Calculated properties

Compound & Space group & Case & Functional & Remark & Defect formation enthalpy ΔH$_{f}$ [eV] \\
\hline
N$_{2}$TaW & P$\bar{6}$m2, no. 187 & neutral interstitial N, 36-atom cell, μ$_{i}$ = μ$_{i}$(pure element) & MACE-MPA-0 (machine-learned potential) & - & 2.9 \\
tetragonal Si$_{2}$W & I4/mmm, no. 139 & neutral W vacancy defect, 27-atom simulation cell, W-rich chemical potentials & RPBE & doubtful: it includes the strain energy of another functional's geometry & 3.0 \\
CNNb$_{2}$ & Pmmn, no. 59 & neutral N vacancy defect, 32-atom cell, μ$_{i}$ = μ$_{i}$(pure element) & PET-OMAD-S (machine-learned potential) & - & 1.4 \\
CHfNNb & R3m, no. 160 & neutral N vacancy defect, 28-atom cell, μ$_{i}$ = μ$_{i}$(pure element) & MACE-MPA-0 (machine-learned potential) & - & 2.6 \\
K$_{2}$NbO$_{6}$Ta & P4/mmm, no. 123 & neutral H at an interstitial site, 30-atom cell, μ$_{i}$ = μ$_{i}$(pure element) & r2SCAN & doubtful: it includes the strain energy of another functional's geometry & 0.7 \\
BiSb3Te6 & Cm & neutral Bi-on-Sb antisite (site 2 of 3), 30-atom cell, from the pure elements & MACE-MPA-0 (machine-learned potential) & doubtful: it includes the strain energy of another functional's geometry & -0.2 \\
Mg2CdZnTe4 & Pm & neutral Te vacancy (next to 1 Cd, 1 Mg and 2 Zn), 32-atom cell, from the pure elements & MACE-MPA-0+D3(BJ) (machine-learned potential) & - & 3.1 \\
GaAl4As4Sb & R3m & neutral Ga interstitial, 40-atom cell, from the pure elements & LDA & doubtful: it includes the strain energy of another functional's geometry & 2.0 \\
NRuW & P4/nmm, no. 129 & neutral W vacancy defect, 24-atom cell, μ$_{i}$ = μ$_{i}$(pure element) & r2SCAN & - & -1.2 \\
NaBiTi2O6 & R3 & neutral Bi-on-Ti antisite (6-fold site), 40-atom cell, from the pure elements & r2SCAN & - & 8.2 \\
AsGaIn$_{3}$N$_{3}$ & P3m1, no. 156 & neutral Ga vacancy defect, 32-atom cell, μ$_{i}$ = μ$_{i}$(pure element) & PET-OMat-S (machine-learned potential) & - & 3.0 \\
MoS$_{6}$Se$_{2}$W$_{3}$ & Cm, no. 8 & neutral S-on-Se antisite defect (next to 3 W), 36-atom cell, μ$_{i}$ = μ$_{i}$(pure element) & rev-vdW-DF2 & doubtful: it includes the strain energy of another functional's geometry & -0.7 \\
Si$_{2}$Zr & Cmcm, no. 63 & neutral Zr vacancy defect, 30-atom simulation cell, Si-rich chemical potentials & rSCAN & doubtful: it includes the strain energy of another functional's geometry & 2.1 \\
hcp Hf & - & neutral B at an interstitial site, 36-atom cell, μ$_{i}$ = μ$_{i}$(pure element) & r2SCAN & doubtful: it includes the strain energy of another functional's geometry & -0.7 \\
Sb$_{6}$SeTe$_{8}$ & P1, no. 1 & neutral Te vacancy defect (site 2 of 8), 30-atom cell, μ$_{i}$ = μ$_{i}$(pure element) & PBE+D3(BJ) & doubtful: it includes the strain energy of another functional's geometry & 2.0 \\
AsNb$_{2}$P & Imm2, no. 44 & neutral Nb vacancy defect (next to 2 As and 4 P), 36-atom cell, μ$_{i}$ = μ$_{i}$(pure element) & PET-OMat-S (machine-learned potential) & - & 3.2 \\